| Crystal | Theory | Remark | Result |
|---|---|---|---|
| Si0.5Ge0.5(100), with OH on each dimer's Si and H on its Ge, on alternate sides of the row | r2SCAN on r2SCAN+rVV10 geometries | one random arrangement of the alloy | out-of-plane electronic dielectric constant at the center of a thin slab 12.2 |
| fluorinated anatase TiO2(001), with 4.7 terminal F per nm² | r2SCAN on r2SCAN+rVV10 geometries | the real surface's full reconstruction is left out | out-of-plane electronic dielectric constant at the center of a thin slab 5.6 |
| amorphous In2O3 | DD-PBE0 | a learned potential made the glass | electronic dielectric constant ε_∞ 4.11 |
| clean Cu₂O(111) surface | r2SCAN on r2SCAN+rVV10 geometries | another termination may be more stable; the surface is metastable, as it has a lower form | out-of-plane electronic dielectric constant at the center of a thin slab 9.9 |
| amorphous In-Nb oxide (In:Nb = 5:1) | DD-PBE0 | a learned potential made the glass; not checked against measurements | electronic dielectric constant ε_∞ 4.14 |
| amorphous InGaZnO4 | r²SCAN | a learned potential made the glass | electronic dielectric constant ε_∞ 4.03; density 5.84 g/cm³ |
| AlN(10-10), with one F on each top Al and one H on each top N | r2SCAN on r2SCAN+rVV10 geometries | - | out-of-plane electronic dielectric constant at the center of a thin slab 4.1 |
| amorphous indium tungsten oxide with In:W = 14:1 | DD-PBE0 | a learned potential made the glass; not checked against measurements | electronic dielectric constant ε_∞ 4.17 |
| amorphous In-Mg oxide (In:Mg = 5:1) | DD-PBE0 | a learned potential made the glass; not checked against measurements | electronic dielectric constant ε_∞ 3.94 |
| Si(100)-(2×1), with one F on each dimer atom | r2SCAN on r2SCAN+rVV10 geometries | - | out-of-plane electronic dielectric constant at the center of a thin slab 11.3 |
| amorphous In-Ga-Zn-O (In:Ga:Zn = 5:1:3) | r²SCAN | a learned potential made the glass | electronic dielectric constant ε_∞ 4.36; density 6.31 g/cm³ |
| α-cristobalite SiO2(101) with 4.9 Si-H per nm² | r2SCAN on r2SCAN+rVV10 geometries | - | out-of-plane electronic dielectric constant at the center of a thin slab 2.2 |
| amorphous Ga2O3 | r²SCAN | a learned potential made the glass | electronic dielectric constant ε_∞ 3.55; density 5.26 g/cm³ |
| diamond(111), with one H on each top C atom | r2SCAN on r2SCAN+rVV10 geometries | - | out-of-plane electronic dielectric constant at the center of a thin slab 6.3 |
| hydroxylated α-Al2O3(0001), with 15.3 bridging OH per nm² | r2SCAN on r2SCAN+rVV10 geometries | - | out-of-plane electronic dielectric constant at the center of a thin slab 3.1 |
| β-Si3N4(0001) with 6.0 F and 6.0 NH per nm² | r2SCAN on r2SCAN+rVV10 geometries | - | out-of-plane electronic dielectric constant at the center of a thin slab 4.0 |
| amorphous In-Ga-Zn-O (In:Ga:Zn = 2:1:3) | DD-PBE0 | a learned potential made the glass | electronic dielectric constant ε_∞ 3.84 |
| germanium (100) surface in the 2×1 reconstruction with one hydrogen atom bonded to each dimer atom | r2SCAN on r2SCAN+rVV10 geometries | - | out-of-plane electronic dielectric constant at the center of a thin slab 13.7 |
| amorphous In-Si-Zn-O (In:Si:Zn = 3:1:2) | DD-PBE0 | a learned potential made the glass; not checked against measurements | electronic dielectric constant ε_∞ 3.54 |
| hydroxylated tetragonal SrTiO3(001), SrO-ended, with 3.3 OH that bridge two Sr and 3.3 lattice OH per nm² | r2SCAN on r2SCAN+rVV10 geometries | the real surface's full reconstruction is left out; the surface is metastable, as it has a lower form | out-of-plane electronic dielectric constant at the center of a thin slab 5.4 |
| amorphous In-Ga-Zn-O (In:Ga:Zn = 2:3:1) | r²SCAN | a learned potential made the glass | electronic dielectric constant ε_∞ 3.91; density 5.81 g/cm³ |
| fluorinated rutile SnO2(110), with 4.7 terminal F and 4.7 bridging F per nm² | r2SCAN on r2SCAN+rVV10 geometries | - | out-of-plane electronic dielectric constant at the center of a thin slab 3.9 |
| amorphous In-Ga-Zn-O (In:Ga:Zn = 1:3:2) | r²SCAN | a learned potential made the glass | electronic dielectric constant ε_∞ 3.79; density 5.48 g/cm³ |
| amorphous In-Ga-Zn-O (In:Ga:Zn = 1:2:1) | r²SCAN | a learned potential made the glass | electronic dielectric constant ε_∞ 3.85; density 5.66 g/cm³ |